Relaxed structures from a DFT study of interstitial H near the interface of amorphous SiO2 on β-Ga2O3(-201)

They can include metastable forms and reference structures, such as a clean host or a free molecule. Learned potentials proposed many of the starting structures, and made any amorphous part.

A periodic cell (Ga120HO312Si66, charge -1), relaxed in HSE06:
499
Lattice="10.9108 10.5813 0 -10.2616 10.5813 0 0 0 27.0751" pbc="T T T"
Ga -6.462 6.846 0.299
Ga 1.882 4.863 0.375
Ga 4.171 6.796 0.354
Ga -2.262 11.171 0.367
Ga 8.34 11.21 0.387
Ga -0.343 3.002 0.644
Ga 0.02 13.466 0.675
Ga 2.099 15.352 0.696
O -0.801 1.178 0.826
O -0.48 11.692 0.84
O 3.852 15.758 0.824
O -4.754 7.187 0.918
O -2.538 9.403 0.904
O 8.072 9.428 0.923
O 1.432 3.171 1.038
O 5.879 7.192 0.968
O -1.263 17.116 1.05
O 3.594 5.242 1.108
O -1.742 6.524 1.138
O 1.78 13.605 1.091
O 2.372 10.866 1.202
O -8.217 10.962 1.201
Ga -4.206 8.85 1.344
O 0.152 8.86 1.263
O 0.51 19.493 1.27
O -7.536 8.017 1.382
O 3.071 8.01 1.375
Ga 6.408 8.862 1.367
O -3.318 12.219 1.405
O 7.282 12.232 1.445
O -4.26 4.468 1.487
O -5.451 10.122 1.524
O 5.151 10.121 1.549
O -6.134 12.995 1.479
O 4.456 12.972 1.498
O -3.923 15.07 1.514
O 0.833 5.931 1.581
O -1.164 14.441 1.603
O 1.185 16.569 1.701
O -1.462 3.806 1.814
Ga -10.106 10.728 2.246
Ga 4.903 14.689 2.221
Ga -3.946 6.109 2.323
Ga -1.55 8.441 2.282
Ga 0.493 10.63 2.274
Ga -4.961 11.811 2.336
Ga -7.811 12.775 2.334
Ga -2.803 13.799 2.298
Ga -5.677 14.691 2.267
Ga -1.2 19.084 2.302
Ga 1.52 7.467 2.356
Ga -7.061 9.64 2.424
Ga 3.526 9.598 2.417
Ga 5.652 11.802 2.352
Ga 2.811 12.687 2.407
Ga 7.771 13.814 2.375
Ga -3.649 16.694 2.381
Ga 1.826 18.147 2.433
Ga -0.837 5.461 2.547
Ga -0.548 16.06 2.539
O -3.385 8.028 2.993
O 7.24 8.041 3.016
O 0.782 1.597 3.265
O -8.867 9.337 3.325
O 1.714 9.291 3.314
O -1.054 10.049 3.261
O 9.554 10.094 3.267
O 1.112 12.113 3.284
O -5.494 5.701 3.364
O -0.522 7.273 3.416
O -6.788 11.348 3.434
O 3.303 14.282 3.385
O -0.192 17.895 3.42
O 3.025 3.636 3.48
O -2.625 5.356 3.502
O 5.171 5.676 3.511
O 3.8 11.33 3.462
O -4.461 13.446 3.466
O 6.102 13.463 3.485
O -2.255 15.952 3.479
O -3.896 10.696 3.639
O 4.551 8.541 3.686
O -6.048 8.557 3.683
O 6.695 10.693 3.667
O -1.72 12.857 3.659
O 0.472 14.968 3.739
O -2.086 2.277 3.76
O 0.16 4.432 3.814
O 2.346 6.524 3.773
O 2.659 17.132 3.797
Ga -0.372 2.729 4.178
Ga 1.889 4.809 4.242
Ga -2.222 11.182 4.159
Ga 8.368 11.172 4.205
Ga -0.023 13.268 4.189
Ga 2.18 15.416 4.236
Ga -6.522 6.883 4.256
Ga 4.063 6.874 4.269
Ga -4.393 9.064 4.26
Ga 6.199 9.056 4.278
Ga -9.028 9.426 5.218
Ga 1.556 9.399 5.203
Ga -2.808 5.229 5.319
Ga -0.634 7.3 5.277
Ga -6.845 11.536 5.272
Ga 3.746 11.509 5.307
Ga -4.658 13.665 5.266
Ga 5.93 13.655 5.291
Ga -2.473 15.813 5.306
Ga -0.311 17.904 5.287
O 3.221 9.833 5.847
O -7.359 9.857 5.843
O -3.308 3.562 5.909
O -1.126 5.657 5.937
O 1.04 7.76 5.856
O -5.165 11.992 5.873
O 5.422 11.983 5.891
O -2.965 14.137 5.864
O -0.781 16.237 5.904
O 1.365 18.36 5.857
O -1.841 8.494 6.001
O 8.744 8.506 6.012
O -10.194 10.611 6.022
O 0.4 10.601 6.01
O -2.356 11.289 6.042
O -0.481 2.81 6.079
O 1.709 4.916 6.117
O -4 6.414 6.053
O 6.61 6.412 6.067
O -6.725 7.03 6.104
O 3.863 7.027 6.115
O -4.558 9.166 6.085
O 6.027 9.16 6.099
O 8.219 11.278 6.081
O -7.986 12.717 6.104
O 2.597 12.717 6.09
O -0.152 13.386 6.066
O -5.799 14.827 6.114
O 4.772 14.833 6.097
O 2.019 15.497 6.101
Ga -1.183 10.029 7.016
Ga 9.405 10.035 7.044
Ga 0.71 1.559 7.073
Ga -2.27 2.457 7.078
Ga 2.909 3.668 7.123
Ga -0.062 4.539 7.107
Ga -5.528 5.795 7.106
Ga 5.067 5.791 7.109
Ga 2.095 6.66 7.086
Ga -3.377 7.925 7.102
Ga 7.213 7.924 7.118
Ga -6.346 8.81 7.11
Ga 4.239 8.797 7.121
Ga -4.162 10.944 7.115
Ga 6.429 10.937 7.137
Ga 1.032 12.131 7.069
Ga -1.949 13.036 7.061
Ga 3.227 14.25 7.118
Ga 0.261 15.125 7.104
Ga 2.42 17.253 7.077
O -1.079 1.216 8.092
O 3.29 5.417 8.133
O 0.549 6.08 8.136
O -5.14 7.559 8.097
O 5.451 7.552 8.107
O -7.896 8.208 8.102
O 2.687 8.201 8.11
O -2.967 9.68 8.076
O 7.617 9.671 8.098
O -5.726 10.361 8.115
O 4.854 10.356 8.12
O -0.755 11.799 8.077
O 3.605 16 8.122
O 0.876 16.665 8.126
O 1.111 3.315 8.166
O -1.624 3.944 8.183
O -3.477 12.46 8.159
O 7.107 12.456 8.18
O 1.435 13.898 8.156
O -1.3 14.529 8.161
O -4.488 4.728 8.338
O -2.339 6.823 8.313
O -0.175 8.955 8.256
O -8.56 11.074 8.335
O 2.026 11.072 8.328
O -4.152 15.306 8.339
O -2.001 17.401 8.316
O 0.155 19.535 8.266
O -6.334 13.199 8.397
O 4.249 13.199 8.389
Ga -0.64 7.276 8.82
Ga 1.516 9.391 8.85
Ga -0.307 17.857 8.831
Ga -2.802 5.146 8.902
Ga -9.064 9.394 8.857
Ga -2.47 15.727 8.905
Ga -6.881 11.53 8.966
Ga 3.703 11.529 8.968
Ga -4.65 13.645 8.962
Ga 5.931 13.646 8.966
Ga -1.232 1.338 9.926
Ga -3.156 9.822 9.938
Ga -0.905 11.917 9.914
Ga 0.956 3.424 10.032
Ga 3.137 5.521 9.977
Ga -5.313 7.675 9.951
Ga 5.276 7.667 9.961
Ga 7.432 9.817 9.958
Ga 1.284 14.005 10.026
Ga 3.458 16.107 9.97
O -3.596 8.101 10.414
O 6.992 8.093 10.422
O -1.438 10.254 10.409
O 9.151 10.254 10.42
O -5.767 5.977 10.477
O 4.823 5.97 10.487
O 0.41 1.777 10.591
O 2.629 3.881 10.623
O 0.738 12.357 10.579
O 2.956 14.465 10.615
O -0.757 7.305 10.679
O -6.396 8.915 10.688
O 4.196 8.911 10.696
O 1.322 9.414 10.688
O -0.43 17.885 10.687
O 1.646 19.995 10.694
O -2.918 5.2 10.782
O 2.044 6.764 10.779
O -4.279 10.944 10.818
O 6.308 10.941 10.833
O -7.114 11.723 10.785
O 3.473 11.725 10.785
O -4.628 13.82 10.823
O 5.95 13.82 10.825
O -2.586 15.78 10.783
O 2.364 17.348 10.772
O -0.218 4.574 10.939
O 0.11 15.156 10.933
O -1.938 12.871 11.253
O 8.644 12.87 11.261
Ga -2.604 7.036 11.598
Ga -0.361 9.169 11.595
Ga -2.278 17.614 11.606
Ga -0.035 19.75 11.605
Ga 0.503 6.183 11.684
Ga -7.883 8.369 11.741
Ga 2.703 8.367 11.742
Ga 0.83 16.764 11.687
Ga -4.519 15.499 11.807
Ga 6.064 15.506 11.796
Ga -5.922 10.451 11.945
Ga -8.771 11.278 11.901
Ga 1.816 11.279 11.895
Ga -1.81 4.138 11.977
Ga 4.667 10.448 11.954
Ga -3.842 12.421 11.966
Ga 6.744 12.423 11.976
Ga -6.722 13.375 12.009
Ga 3.867 13.377 12.006
Ga -1.481 14.718 11.973
O -1.932 8.643 12.458
O 8.654 8.642 12.464
O -4.215 6.472 12.63
O 6.373 6.468 12.638
O 0.122 10.748 12.629
O 10.708 10.748 12.639
O -7.645 10.003 12.683
O 2.94 10.003 12.681
O 4.197 4.413 12.835
O 0.69 7.855 12.83
O -5.502 12.167 12.774
O 5.082 12.167 12.779
O 4.524 14.997 12.828
O 1.015 18.436 12.836
O 1.928 2.305 12.928
O -1.627 5.946 12.943
Ga -1.137 11.99 12.892
Ga 9.448 11.99 12.9
O 2.251 12.889 12.921
O -1.298 16.524 12.947
O 1.417 5.161 13.022
O -6.936 7.283 13.011
O 3.651 7.284 13.021
O 1.744 15.742 13.021
O -4.89 9.374 13.177
O 5.697 9.372 13.188
O -3.296 14.265 13.17
O 7.295 14.262 13.171
O -0.901 3.099 13.338
O -2.775 11.325 13.326
O 7.812 11.323 13.338
O -0.575 13.679 13.335
Ga -3.112 9.514 13.512
Ga 7.476 9.512 13.522
Ga 3.095 5.678 13.579
Ga 3.423 16.259 13.577
Ga 0.839 3.537 13.726
Ga -5.201 7.639 13.714
Ga 5.387 7.635 13.723
Ga 1.164 14.119 13.726
Si -2.194 6.574 14.406
Si -1.867 17.151 14.411
O -3.211 7.856 14.516
Si 0.536 7.881 14.458
O 7.381 7.852 14.523
Si 0.862 18.459 14.464
Si -3.616 3.868 14.82
Si -3.297 14.449 14.82
O 0.837 9.382 14.94
O 1.152 19.961 14.948
O -0.83 7.221 15.035
O -0.501 17.791 15.041
O 1.64 6.866 15.069
O 1.971 17.449 15.072
O -2.814 5.256 15.154
O -2.488 15.833 15.156
O 0.742 4.182 15.439
O 4.839 7.25 15.415
O -5.76 7.25 15.402
O 1.066 14.767 15.439
O -2.635 13.131 15.514
O 7.96 13.138 15.523
O 5.805 14.549 15.491
O -4.784 14.556 15.498
O -1.025 10.981 15.623
O 9.559 10.983 15.649
O 3.459 15.739 15.637
O 3.128 5.164 15.651
Si 1.485 5.496 15.943
Si 1.82 16.076 15.941
Si -10.121 10.444 16.098
Si 0.466 10.446 16.087
O 1.131 1.144 16.287
O 1.453 11.728 16.287
Si 4.164 4.107 16.409
Si -2.184 11.854 16.383
Si 8.404 11.865 16.404
O -7.047 13.387 16.443
O 3.537 13.384 16.435
Si 4.491 14.681 16.4
Si -5.742 8.038 16.763
Si 4.856 8.044 16.771
O -6.692 9.376 16.839
O 3.902 9.38 16.84
O -3.429 10.939 16.883
O 7.155 10.957 16.908
O -4.22 8.489 17.153
O 6.375 8.504 17.163
Si -8.169 12.59 17.292
Si 2.418 12.589 17.292
O 0.905 5.925 17.362
O 0.497 9.562 17.425
O 1.268 16.5 17.372
O 0.829 20.142 17.437
O -1.395 12.316 17.703
O 9.187 12.334 17.725
O 4.481 4.594 17.927
O 4.808 15.167 17.916
O -6.349 7.148 17.993
O 4.248 7.159 18.006
Si -3.856 9.806 17.998
Si 6.73 9.82 18.018
O -2.562 4.154 18.232
O -7.267 11.636 18.206
O 3.322 11.637 18.204
O -2.215 14.731 18.181
O 1.256 2.94 18.323
Si -6.795 10.115 18.288
Si 3.791 10.116 18.288
O 1.591 13.52 18.332
O -1.475 6.417 18.732
O -1.124 16.993 18.701
Si 4.865 5.92 18.817
Si 0.147 6.269 18.75
O -5.243 10.147 18.822
O 5.338 10.15 18.835
Si 5.167 16.492 18.816
O -3.797 16.726 18.82
Si 0.496 16.845 18.752
Si -2.187 2.736 18.895
O -4.146 6.143 18.872
Si 0.977 9.208 18.925
Si -1.857 13.317 18.859
Si 1.308 19.788 18.937
O -2.612 9.549 19.01
O 7.969 9.566 19.039
O -8.015 9.444 19.142
O 2.564 9.445 19.133
Si -2.378 16.051 19.105
Si -2.723 5.474 19.157
O 0.73 7.66 19.27
O 1.066 18.238 19.281
O -3.216 12.779 19.562
O 7.367 12.768 19.598
Si 0.591 3.45 19.72
O 0.527 5.062 19.732
Si 0.913 14.023 19.725
O 0.86 15.636 19.74
O -0.05 10.097 19.82
O -0.587 13.429 19.841
O 0.278 20.676 19.831
O -0.906 2.851 19.865
O 4.307 5.894 20.333
Si -1.596 9.803 20.255
Si 8.995 9.815 20.278
O 4.561 16.457 20.314
O -2.376 15.558 20.643
O -2.711 4.989 20.699
O 1.389 3.061 21.039
O -2.157 11.04 21.103
O 8.451 11.058 21.133
Si -3.325 12.136 21.056
Si 7.257 12.129 21.094
O 1.666 13.616 21.067
O -1.504 8.557 21.281
O 5.835 11.406 21.343
O -4.769 11.459 21.293
O -1.174 19.146 21.301
O 3.325 10.233 21.715
O -7.262 10.285 21.715
Si 4.391 5.579 21.941
Si 4.649 16.169 21.925
Si -2.964 14.929 22.021
Si -3.336 4.365 22.068
O 3.847 12.849 22.078
O -6.732 12.89 22.132
O -2.934 13.313 22.081
O 7.596 13.326 22.115
Si -6.134 11.413 22.159
Si 4.441 11.371 22.167
O -4.528 15.289 22.162
O 6.008 15.329 22.164
Si 2.321 3.342 22.322
O 3.022 4.796 22.322
Si 2.64 13.875 22.322
O 3.313 15.338 22.325
O 0.871 8.762 22.497
O 1.207 19.39 22.506
Si -0.774 8.635 22.735
Si -0.433 19.231 22.75
Si 2.151 9.741 22.791
Si -8.439 9.81 22.792
O 4.525 6.847 22.937
O -6.219 6.89 22.89
O -2.387 4.903 23.249
O 1.496 11.137 23.232
O -9.1 11.206 23.217
O -1.987 15.485 23.168
O -1.267 7.306 23.511
O -1.32 9.969 23.49
O 9.255 9.967 23.509
O -0.885 17.891 23.532
O 1.448 3.104 23.685
O -5.741 11.141 23.698
O 4.768 11.127 23.729
O 1.821 13.615 23.718
O -3.927 6.772 23.95
O 3.024 9.157 24.009
O -7.571 9.252 24.027
Si -2.412 6.292 24.091
Si -1.953 16.798 24.111
O 6.79 6.69 24.2
Si 0.89 1.729 24.347
Si -5.429 7.223 24.307
Si 5.268 7.183 24.375
Si 1.245 12.239 24.364
O -5.125 8.795 24.622
O 5.525 8.783 24.556
Si -6.224 9.942 24.647
Si 4.36 9.863 24.634
O -0.685 1.587 24.68
O -0.336 12.153 24.693
Si -1.275 10.808 24.874
Si 9.313 10.815 24.886
O -6.256 6.671 25.563
O 4.421 6.681 25.627
O -2.584 11.308 25.643
O -1.517 16.387 25.591
O -2.207 6.079 25.655
O 8.003 11.295 25.665
O 1.978 11.886 25.774
O -8.621 11.989 25.755
O -0.673 9.709 25.911
O 9.943 9.711 25.91
H 2.095 5.249 25.98
O 4.044 10.354 26.14
O -6.524 10.511 26.127
O 0.027 7.186 26.318
O 1.752 9.259 26.329
O -8.776 9.373 26.344
O 0.567 17.819 26.309
O -0.397 4.546 26.647
Si 0.294 8.713 26.69
Si 2.536 10.634 26.658
Si -8.031 10.771 26.654
O 0.462 15.22 26.721
Si 0.7 19.367 26.701
Si -1.051 6.023 26.773
Si -0.456 16.622 26.767
